DFT results

Crystal	Symmetry	Case	Functional	Specific surface energy [J/m2]
orthorhombic Fe4MnSi3	Amm2	(010) surface plane	r2SCAN	2.07